Calculated properties

| formula | symmetry | method | effective density of valence states at 300 K [per cm³] | distance to the next valence band of its spin [eV] | distance to the valence top of the other spin [eV] |
|---|---|---|---|---|---|
| monoclinic Na₃Bi₂PuTe₆ | C2/m | r2SCAN+rVV10 | 2.5e+20 | 0.03 | 0.37 |
| CsAmPS4 | P21/m | r2SCAN+rVV10 | 3.5e+20 | 0.01 | 2.35 |
| CsCo2RhCl8 | R-3 | r2SCAN+U+rVV10 | 7.9e+20 | 0.01 | 0.02 |
| Na2UCl6 | P42/mnm | r2SCAN+U | 1.3e+21 | 0.00 | 1.18 |
| Ba2AmSbO6 | R-3 | r2SCAN | 2.7e+20 | 0.00 | 2.50 |
| triclinic KLi₂SnF₈ | P1̄ | r2SCAN | 1.1e+21 | 0.22 | 0.35 |
| C12H10CuN12 | P-1 | r2SCAN+rVV10 | 2.6e+20 | 0.17 | 0.04 |
| Ce2(CN2)NBr | Cmmm | r2SCAN | 3.1e+20 | 0.01 | 1.91 |